Calculated properties

In₂BAl₂N₅ (R3m, #160) by PBEsol -> formation energy from the elements -0.47 eV/atom
ordered Ga₀.₇₅Al₀.₂₅Sb₀.₇₅As₀.₂₅ (Cm, #8) by HSE06 (remark: doubtful: it includes the strain energy of another functional's geometry) -> formation energy from the elements -0.29 eV/atom
ordered Na₀.₂₅Li₀.₇₅Br (Pm3̄m, #221) by LDA -> formation energy from the elements -1.80 eV/atom
PdPtSi₂ (Pmn2₁, #31) by LAK (remark: doubtful: it includes the strain energy of another functional's geometry) -> formation energy from the elements -0.46 eV/atom